Simulation summary

Within DFT-r2SCAN, an additional Cl atom in a-Ru80P20 (mean over cells, at the most stable site) (remark: a most stable site has a host atom moved to another place, and a lower one may have been missed; a learned potential made the glass) is found to have a d_min(Cl–host) of 2.32 Å and a Cl coordination number of 6. an additional Cl atom in a-Ru37Ta37N26 (mean over cells, at the most stable site) was studied in DFT-r2SCAN (remark: a most stable site has a host atom moved to another place, and a lower one may have been missed; a learned potential made the glass), where its d_min(Cl–host) equals 2.49 Å and its Cl coordination number equals 8.